Computed values

We ran r²SCAN ΔSCF on r²SCAN+rVV10 geometries on a surface Ru atom (bonded to 9 Ru, and to Ti of the adsorbate; level with the adsorbate-free surface's top heavy atom; one of 2 alike) beside the adsorbed product of the step TiCl3* → TiCl2* + Cl* (earlier: TiCl4 dissociates at its bond to Cl) on clean Ru(0001) (areal coverage of 0.99 per square nanometer) (remark: its lab check passed, but had no case like this; the product may have lower forms) and found that its Ru 3d5/2 core-electron binding energy (CEBE) from E$_F$ on a scale anchored to one measured line is 279.61 eV, its Ru 3d5/2 binding energy shift relative to the substrate peak is -0.39 eV, its Ru 3d5/2 initial-state shift vs. the substrate line is -0.47 eV and its Ru 3d5/2 core-level shift from the substrate line (final-state part only) is 0.08 eV.
When a surface Ru atom (bonded to H, 6 Al and 4 Ru, and to C of the adsorbate; 0.1 Å above the adsorbate-free surface's top heavy atom; one of 2 alike) beside intact adsorbed NiCp2 on pristine RuAl(110) (areal coverage of 1.00 per square nanometer) is calculated with RPBE ΔSCF on r²SCAN+rVV10 geometries (remark: its lab check passed, but had no case like this; partly dissociated, with a bond stretched by over 18%; its calibration, in a metal, may not carry over), the Ru 3d5/2 core-electron binding energy (CEBE) from E$_F$ on a scale anchored to one measured line is 278.80 eV.